Computed values

At the GGA-PBEsol level, polar orthorhombic (Pca21) ZrO2 with Ge on 6.25% of the cation sites ((111) film at +2% biaxial strain, one quasi-random Zr30Ge2O64 cell) (remark: not checked against measurements) shows a one third of the trace of the static dielectric tensor at fixed strain of 32.0, a clamped out-of-plane dielectric constant of the film (static) of 33.5, an orientationally averaged ε∞ of 5.43, a static relative permittivity εr along the long axis a at constant strain of 21.8, an ε22^S (static) of 34.9 and a κ along the polar axis c (static, fixed strain) of 39.4. At the GGA-PBEsol level, tetragonal (P42/nmc) Hf0.5Zr0.5O2 with Gd on 6.25% of the cation sites and compensating vacancies on 1.56% of the O sites (clamped to the polar phase's (001) plane at +3% biaxial strain, in its own lowest orientation, one quasi-random Hf15Zr15Gd2O63 cell) (remark: the same calculation in r2SCAN+rVV10 missed its lab check; the tetragonal cell is distorted, and is tetragonal only on average) shows a one third of the trace of the static dielectric tensor at fixed strain of 26.4, a static permittivity normal to the film at fixed strain, with its fourfold axis in the film's plane of 25.9, a lowest eigenvalue of the clamped static dielectric tensor of 22.9, an ε2^S (static, ε1^S ≤ ε2^S ≤ ε3^S, principal values) of 26.2 and a largest eigenvalue of the static dielectric tensor at fixed strain of 30.2. At the GGA-PBEsol level, ZrO2 with the monoclinic P21/c structure and dual cation substitution by Ga (12.5%) and Ta (12.5%) (stress-free, one quasi-random Zr24Ga4Ta4O64 cell) shows a one third of the trace of the static dielectric tensor at fixed strain of 21.7, a lowest eigenvalue of the clamped static dielectric tensor of 18.2, an ε2^S (static, ε1^S ≤ ε2^S ≤ ε3^S, principal values) of 22.4 and a largest eigenvalue of the static dielectric tensor at fixed strain of 24.5. According to r²SCAN, monoclinic (P21/c) ZrO2 with Al on 6.25% of the cation sites and compensating vacancies on 1.56% of the O sites (stress-free, one quasi-random Zr30Al2O63 cell) has a one third of the trace of the static dielectric tensor at fixed strain of 19.3, a lowest eigenvalue of the clamped static dielectric tensor of 16.3, an ε2^S (static, ε1^S ≤ ε2^S ≤ ε3^S, principal values) of 19.8 and a largest eigenvalue of the static dielectric tensor at fixed strain of 21.8. According to DFT-LDA, Hf0.5Zr0.5O2 in the tetragonal P42/nmc structure with Lu replacing 6.25% of the cations, charge-balanced by vacancies on 1.56% of the O sites (clamped to the polar phase's (001) plane at 0% biaxial strain, in its own lowest orientation, one quasi-random Hf15Zr15Lu2O63 cell) (remark: the same calculation in r2SCAN+rVV10 missed its lab check) has a one third of the trace of the static dielectric tensor at fixed strain of 45.3, a static permittivity normal to the film at fixed strain, with its fourfold axis in the film's plane of 57.7, a lowest eigenvalue of the clamped static dielectric tensor of 20.7, an ε2^S (static, ε1^S ≤ ε2^S ≤ ε3^S, principal values) of 54.5 and a largest eigenvalue of the static dielectric tensor at fixed strain of 60.7. According to r²SCAN, niobium and nitrogen co-doped monoclinic HfO2 (P21/c) with cation-site and anion-site dopant fractions of 12.5% and 6.25% respectively (stress-free, one quasi-random Hf28Nb4O60N4 cell) has a one third of the trace of the static dielectric tensor at fixed strain of 20.0, a lowest eigenvalue of the clamped static dielectric tensor of 15.9, an ε2^S (static, ε1^S ≤ ε2^S ≤ ε3^S, principal values) of 21.5 and a largest eigenvalue of the static dielectric tensor at fixed strain of 22.8. According to HSE, ZrO2 with the monoclinic P21/c structure and dual cation substitution by Ga (3.12%) and Nb (3.12%) (stress-free, one quasi-random Zr30GaNbO64 cell) has a one third of the trace of the static dielectric tensor at fixed strain of 19.8, a lowest eigenvalue of the clamped static dielectric tensor of 16.7, an ε2^S (static, ε1^S ≤ ε2^S ≤ ε3^S, principal values) of 20.5 and a largest eigenvalue of the static dielectric tensor at fixed strain of 22.3. According to GGA-PBEsol, rutile TiO2–ZrO2 with (001) superlattice ordering (7 and 1 cation planes in turn, stress-free, space group Pmna, the ideal rutile cell's axes a ≤ b, single domain at 0 K and fixed strain) (remark: the same calculation in r2SCAN+rVV10 missed its lab check; undoped rutile TiO2 comes out much too soft) has an average static dielectric constant of 226, a cross-plane static dielectric constant κ of 347, an εa(0) of 165, a static κ along the b axis of 165 and a c-axis static κ of 347. According to DFT-LDA, HfO2 in the tetragonal P42/nmc phase with 3.12% aluminum and 3.12% niobium substitution on the cation sublattice (stress-free, one quasi-random Hf30AlNbO64 cell) (remark: the same calculation in r2SCAN+rVV10 missed its lab check; the cell is held, and may deform if free; functionals disagree widely) has a one third of the trace of the static dielectric tensor at fixed strain of 62.0, a lowest eigenvalue of the clamped static dielectric tensor of 18.6, an ε2^S (static, ε1^S ≤ ε2^S ≤ ε3^S, principal values) of 78.8 and a largest eigenvalue of the static dielectric tensor at fixed strain of 88.6. According to GGA-PBEsol, HfO2 in the tetragonal P42/nmc phase with 3.12% yttrium and 3.12% niobium substitution on the cation sublattice (stress-free, one quasi-random Hf30YNbO64 cell) (remark: the same calculation in r2SCAN+rVV10 missed its lab check; functionals disagree widely) has a one third of the trace of the static dielectric tensor at fixed strain of 77.7, a lowest eigenvalue of the clamped static dielectric tensor of 19.0, an ε2^S (static, ε1^S ≤ ε2^S ≤ ε3^S, principal values) of 100.8 and a largest eigenvalue of the static dielectric tensor at fixed strain of 113.5. According to GGA-PBEsol, monoclinic (P21/c) Hf0.5Zr0.5O2 with Sc on 6.25% of the cation sites and compensating vacancies on 1.56% of the O sites (clamped to the polar phase's (111) plane at 0% biaxial strain, in its own lowest orientation, one quasi-random Hf15Zr15Sc2O63 cell) (remark: not checked against measurements; the monoclinic phase is strongly distorted) has a one third of the trace of the static dielectric tensor at fixed strain of 25.2, a clamped static ε⊥, with the long axis at approx. 55° and the twofold axis at approx. 55° to the film normal and the normal within its acute angle of 23.1, an orientationally averaged ε∞ of 5.08, a lowest eigenvalue of the clamped static dielectric tensor of 17.3, an ε2^S (static, ε1^S ≤ ε2^S ≤ ε3^S, principal values) of 24.0 and a largest eigenvalue of the static dielectric tensor at fixed strain of 34.2. According to GGA-PBEsol, the P21/c phase of HfO2 (clamped to the polar phase's (111) plane at -2% biaxial strain, in its own lowest orientation) (remark: not checked against measurements; the monoclinic phase is strongly distorted) has a one third of the trace of the static dielectric tensor at fixed strain of 20.5, a clamped static ε⊥, with the long axis at approx. 55° and the twofold axis at approx. 55° to the film normal and the normal within its acute angle of 19.9, an orientationally averaged ε∞ of 4.94, a lowest eigenvalue of the clamped static dielectric tensor of 15.1, an ε2^S (static, ε1^S ≤ ε2^S ≤ ε3^S, principal values) of 20.1 and a largest eigenvalue of the static dielectric tensor at fixed strain of 26.3. At the r2SCAN+rVV10 level, zinc-doped Hf0.5Zr0.5O2, monoclinic P21/c polymorph, 3.12% cation-site substitution, 1.56% of O sites vacant as compensation (clamped to the polar phase's (001) plane at 0% biaxial strain, in its own lowest orientation, one quasi-random Zr16Hf15ZnO63 cell) (remark: not checked against measurements) shows a one third of the trace of the static dielectric tensor at fixed strain of 18.4, a static permittivity normal to the film at fixed strain, with its long axis along the film's normal and its twofold axis in the film's plane of 15.6, an orientationally averaged ε∞ of 4.72, a lowest eigenvalue of the clamped static dielectric tensor of 15.3, an ε2^S (static, ε1^S ≤ ε2^S ≤ ε3^S, principal values) of 19.7 and a largest eigenvalue of the static dielectric tensor at fixed strain of 20.2. According to HSE, polar orthorhombic (Pca21) Hf0.5Zr0.5O2 with Cr on 12.5% of the cation sites and compensating vacancies on 3.12% of the O sites (stress-free, one quasi-random Hf14Zr14Cr4O62 cell) has a one third of the trace of the static dielectric tensor at fixed strain of 22.9, a static relative permittivity εr along the long axis a at constant strain of 19.0, an ε22^S (static) of 23.2 and a κ along the polar axis c (static, fixed strain) of 26.5. According to DFT-LDA, strontium-doped Hf0.5Zr0.5O2, monoclinic P21/c polymorph, 3.12% cation-site substitution, 1.56% of O sites vacant as compensation (clamped to the polar phase's (111) plane at +1% biaxial strain, in its own lowest orientation, one quasi-random Zr16Hf15SrO63 cell) (remark: not checked against measurements) has a one third of the trace of the static dielectric tensor at fixed strain of 19.6, a strain-clamped static relative permittivity normal to the film, long axis at about 55° and twofold axis at about 55° to the normal, which lies in the obtuse angle of 20.9, an orientationally averaged ε∞ of 5.28, a lowest eigenvalue of the clamped static dielectric tensor of 17.4, an ε2^S (static, ε1^S ≤ ε2^S ≤ ε3^S, principal values) of 20.0 and a largest eigenvalue of the static dielectric tensor at fixed strain of 21.4. According to GGA-PBEsol, monoclinic (P21/c) HfO2 with Al on 12.5% of the cation sites and compensating vacancies on 3.12% of the O sites (clamped to the polar phase's (001) plane at -2% biaxial strain, in its own lowest orientation, one quasi-random Hf28Al4O62 cell) (remark: not checked against measurements) has a one third of the trace of the static dielectric tensor at fixed strain of 17.6, a static permittivity normal to the film at fixed strain, with its long axis along the film's normal and its twofold axis in the film's plane of 14.9, an orientationally averaged ε∞ of 4.82, a lowest eigenvalue of the clamped static dielectric tensor of 14.7, an ε2^S (static, ε1^S ≤ ε2^S ≤ ε3^S, principal values) of 18.0 and a largest eigenvalue of the static dielectric tensor at fixed strain of 20.0. According to r2SCAN+rVV10, monoclinic (P21/c) Hf0.5Zr0.5O2 with La on 6.25% of the cation sites, Ga on 6.25% of the cation sites and compensating vacancies on 3.12% of the O sites (stress-free, one quasi-random Hf14Zr14La2Ga2O62 cell) has a one third of the trace of the static dielectric tensor at fixed strain of 21.6, a lowest eigenvalue of the clamped static dielectric tensor of 17.6, an ε2^S (static, ε1^S ≤ ε2^S ≤ ε3^S, principal values) of 22.7 and a largest eigenvalue of the static dielectric tensor at fixed strain of 24.6. According to DFT-LDA, HfO2 with the monoclinic P21/c structure and dual cation substitution by Y (6.25%) and Nb (6.25%) (stress-free, one quasi-random Hf28Y2Nb2O64 cell) has a one third of the trace of the static dielectric tensor at fixed strain of 18.3, a lowest eigenvalue of the clamped static dielectric tensor of 14.8, an ε2^S (static, ε1^S ≤ ε2^S ≤ ε3^S, principal values) of 19.1 and a largest eigenvalue of the static dielectric tensor at fixed strain of 21.1. According to GGA-PBEsol, ZrO2 in the tetragonal P42/nmc structure with Zn replacing 3.12% of the cations, charge-balanced by vacancies on 1.56% of the O sites (clamped to the polar phase's (001) plane at -2% biaxial strain, in its own lowest orientation, one quasi-random Zr31ZnO63 cell) (remark: the same calculation in r2SCAN+rVV10 missed its lab check) has a one third of the trace of the static dielectric tensor at fixed strain of 47.6, an out-of-plane static dielectric constant at fixed strain, with the fourfold axis along the film normal of 20.1, a lowest eigenvalue of the clamped static dielectric tensor of 20.1, an ε2^S (static, ε1^S ≤ ε2^S ≤ ε3^S, principal values) of 54.7 and a largest eigenvalue of the static dielectric tensor at fixed strain of 68.1. According to HSE, Al-doped m-Hf0.5Zr0.5O2 (space group P21/c), 6.25 cat.% Al, with 1.56% compensating and 3.12% uncompensated vacancies on the O sites (stress-free, one quasi-random Hf15Zr15Al2O61 cell) (remark: not checked against measurements) has a one third of the trace of the static dielectric tensor at fixed strain of 17.7, an orientationally averaged ε∞ of 4.63, a lowest eigenvalue of the clamped static dielectric tensor of 15.1, an ε2^S (static, ε1^S ≤ ε2^S ≤ ε3^S, principal values) of 18.1 and a largest eigenvalue of the static dielectric tensor at fixed strain of 20.0. At the GGA-PBEsol level, TiO2 (anatase, 12 f.u.) with 2 of the Ti sites occupied by Sc and 1 of the O sites vacant (lowest arrangement found, stress-free, space group P1, the ideal anatase cell's axes a ≤ b, single domain at 0 K and fixed strain) (remark: the same calculation in r2SCAN+rVV10 missed its lab check; the cell is polar, so this may be a frozen ferroelectric's response) shows an average static dielectric constant of 35.7, an εa(0) of 41.3, a static κ along the b axis of 43.2 and a c-axis static κ of 22.7. According to DFT-LDA, Sn-substituted anatase TiO2 (6 Sn on Ti sites per 8 formula units) (one quasi-random cell, stress-free, space group C2/m, the ideal anatase cell's axes a ≤ b, single domain at 0 K and fixed strain) (remark: the same calculation in r2SCAN+rVV10 missed its lab check) has an average static dielectric constant of 12.9, an εa(0) of 13.7, a static κ along the b axis of 14.2 and a c-axis static κ of 10.9. According to r2SCAN+rVV10, monoclinic (P21/c) ZrO2 with Al on 12.5% of the cation sites and compensating vacancies on 3.12% of the O sites, with the dopants filling adjacent cation planes in turn, normal to the polar phase's a axis (stress-free, Zr28Al4O62 cell) has a one third of the trace of the static dielectric tensor at fixed strain of 19.1, a lowest eigenvalue of the clamped static dielectric tensor of 15.7, an ε2^S (static, ε1^S ≤ ε2^S ≤ ε3^S, principal values) of 20.0 and a largest eigenvalue of the static dielectric tensor at fixed strain of 21.6. At the DFT-LDA level, t-Hf0.5Zr0.5O2 (P42/nmc) (clamped to the polar phase's (001) plane at +1% biaxial strain, in its own lowest orientation, one quasi-random Hf16Zr16O64 cell) (remark: the same calculation in r2SCAN+rVV10 missed its lab check; functionals disagree widely) shows a one third of the trace of the static dielectric tensor at fixed strain of 70.0, a static permittivity normal to the film at fixed strain, with its fourfold axis in the film's plane of 90.4, a lowest eigenvalue of the clamped static dielectric tensor of 18.4, an ε2^S (static, ε1^S ≤ ε2^S ≤ ε3^S, principal values) of 90.2 and a largest eigenvalue of the static dielectric tensor at fixed strain of 101.3. According to DFT-LDA, lanthanum and fluorine co-doped monoclinic Hf0.5Zr0.5O2 (P21/c) with cation-site and anion-site dopant fractions of 6.25% and 3.12% respectively (stress-free, one quasi-random Hf15Zr15La2O62F2 cell) has a one third of the trace of the static dielectric tensor at fixed strain of 18.9, a lowest eigenvalue of the clamped static dielectric tensor of 15.8, an ε2^S (static, ε1^S ≤ ε2^S ≤ ε3^S, principal values) of 19.5 and a largest eigenvalue of the static dielectric tensor at fixed strain of 21.6. According to GGA-PBEsol, La-doped m-ZrO2 (P21/c, 6.25% cation substitution, 1.56% of O sites vacant for charge compensation, dopants filling successive cation planes normal to the polar-phase c axis) (stress-free, Zr30La2O63 cell) has a one third of the trace of the static dielectric tensor at fixed strain of 21.2, a lowest eigenvalue of the clamped static dielectric tensor of 17.6, an ε2^S (static, ε1^S ≤ ε2^S ≤ ε3^S, principal values) of 22.0 and a largest eigenvalue of the static dielectric tensor at fixed strain of 23.9. At the r2SCAN+rVV10 level, C-doped tetragonal HfO2 (P42/nmc) with 6.25% of the cation sites substituted (stress-free, one quasi-random Hf30C2O64 cell) (remark: this method missed its lab check; the tetragonal cell is distorted, and is tetragonal only on average; the cell is held, and may deform if free) shows a one third of the trace of the static dielectric tensor at fixed strain of 29.9, a lowest eigenvalue of the clamped static dielectric tensor of 21.6, an ε2^S (static, ε1^S ≤ ε2^S ≤ ε3^S, principal values) of 32.6 and a largest eigenvalue of the static dielectric tensor at fixed strain of 35.5. According to r2SCAN+rVV10, Hf0.5Zr0.5O2:Sn (12.5 cat%) in the monoclinic P21/c phase (stress-free, one quasi-random Hf14Zr14Sn4O64 cell) has a one third of the trace of the static dielectric tensor at fixed strain of 18.2, a lowest eigenvalue of the clamped static dielectric tensor of 15.0, an ε2^S (static, ε1^S ≤ ε2^S ≤ ε3^S, principal values) of 18.8 and a largest eigenvalue of the static dielectric tensor at fixed strain of 20.7. According to GGA-PBEsol, ZrO2 in the tetragonal P42/nmc structure with Ba replacing 3.12% of the cations, charge-balanced by vacancies on 1.56% of the O sites (clamped to the polar phase's (111) plane at -2% biaxial strain, in its own lowest orientation, one quasi-random Zr31BaO63 cell) (remark: the same calculation in r2SCAN+rVV10 missed its lab check; the tetragonal cell is distorted, and is tetragonal only on average) has a one third of the trace of the static dielectric tensor at fixed strain of 38.5, a strain-clamped static relative permittivity normal to the film, c axis at about 55° to the normal of 40.6, a lowest eigenvalue of the clamped static dielectric tensor of 22.0, an ε2^S (static, ε1^S ≤ ε2^S ≤ ε3^S, principal values) of 43.2 and a largest eigenvalue of the static dielectric tensor at fixed strain of 50.3. According to DFT-LDA, TiO2 (rutile) ((110) film at +1% biaxial strain, space group Imma, the ideal rutile cell's axes a ≤ b, single domain at 0 K and fixed strain) (remark: the same calculation in r2SCAN+rVV10 missed its lab check; undoped rutile TiO2 comes out much too soft) has an average static dielectric constant of 347, an out-of-plane ε(0) of 144, an εa(0) of 180, a static κ along the b axis of 180 and a c-axis static κ of 680. At the HSE level, Hf0.5Zr0.5O2 in the tetragonal P42/nmc structure with Cd replacing 9.38% of the cations, charge-balanced by vacancies on 4.69% of the O sites (stress-free, one quasi-random Zr15Hf14Cd3O61 cell) (remark: the same calculation in r2SCAN+rVV10 missed its lab check; the tetragonal cell is distorted, and is tetragonal only on average; the cell is held, and may deform if free) shows a one third of the trace of the static dielectric tensor at fixed strain of 30.3, a lowest eigenvalue of the clamped static dielectric tensor of 24.1, an ε2^S (static, ε1^S ≤ ε2^S ≤ ε3^S, principal values) of 30.6 and a largest eigenvalue of the static dielectric tensor at fixed strain of 36.3. At the GGA-PBEsol level, Al,Y-codoped t-Hf0.5Zr0.5O2 (P42/nmc) with 6.25% Al and 6.25% Y on the cation sublattice and 3.12% of O sites vacant for charge compensation (stress-free, one quasi-random Hf14Zr14Al2Y2O62 cell) (remark: the same calculation in r2SCAN+rVV10 missed its lab check; the tetragonal cell is distorted, and is tetragonal only on average) shows a one third of the trace of the static dielectric tensor at fixed strain of 28.4, a lowest eigenvalue of the clamped static dielectric tensor of 25.2, an ε2^S (static, ε1^S ≤ ε2^S ≤ ε3^S, principal values) of 28.0 and a largest eigenvalue of the static dielectric tensor at fixed strain of 32.0.